Calculated properties

r2SCAN gives trigonal Zr3Ti3W4Te3Se13S4 (space group P3, trigonal) a volume of 24.7 Å³ per atom.

r2SCAN predicts that the tetragonal Ta3Zn(0 0 1) surface (space group P4/nmm, tetragonal) has a work function of 4.56 eV.

PBEsol gives rhombohedral GaThO (space group R-3m, rhombohedral) a bulk modulus of 115 GPa.

r2SCAN gives orthorhombic ThZnAsN (space group Pmmn, orthorhombic) a volume of 21.5 Å³ per atom.

r2SCAN gives the cubic Tl2Co2O7(2 1 1) surface (space group Fd-3m, cubic) a surface energy of 1.10 J/m².

r2SCAN gives the trigonal BaNb2O6(11-21) surface (space group P-31m, trigonal) a surface energy of 0.74 J/m².

r2SCAN+rVV10 predicts that orthorhombic KSnCl3 (space group Pnma, orthorhombic) has a magnetic moment of 0.00 μB per atom.

r2SCAN+rVV10 gives tetragonal Zr8Si9Te8 (space group P-4m2, tetragonal) a density of 5.68 g/cm³, a cohesive energy of 5.22 eV/atom and a states at Fermi level of 0.313 per eV per atom.

r2SCAN predicts that tetragonal BaGaTh6N4 (space group P4/mmm, tetragonal) has a shear modulus of 41 GPa and a Young's modulus of 107 GPa.

r2SCAN+rVV10 predicts that monoclinic CsLiAl2Te2S2 (space group C2/m, monoclinic) has an energy above competing phases of 71 meV/atom.

r2SCAN predicts that the orthorhombic KHg2InS4(0 1 0) surface (space group I222, orthorhombic) has an ionization energy of 6.52 eV.

r2SCAN+rVV10 gives a H interstitial (H(i)) in monoclinic Cu9Mg2GaSn4Te16 (space group P2, monoclinic) a binding energy of one added H atom of -0.81 eV, a volume that one added H atom takes up of 14.3 Å³ and a change of the cell's net moment with one H atom added of 0.00 μB.

PBEsol gives the rhombohedral Zr3InC2Sb(0001) surface (space group R3m, rhombohedral) a surface energy of 0.40 J/m².

r2SCAN+rVV10 predicts that triclinic Li7MgSi8O7N9 (space group P1, triclinic) has a shear modulus of 91 GPa and a Young's modulus of 218 GPa.

r2SCAN gives ZrTa8S (space group P4/nmm) a mean surface energy of the equilibrium shape of 0.36 J/m², a share of the equilibrium shape on its main form of face of 89 %, a flatness of the equilibrium shape of 15.51, an elongation of the equilibrium shape of 1 and a sphericity of the equilibrium shape of 0.35.

r2SCAN+rVV10 predicts that trigonal Mg34HgZnSe36 (space group P-3m1, trigonal) has a density of 4.46 g/cm³, an energy above competing phases of 31 meV/atom and a cohesive energy of 3.63 eV/atom.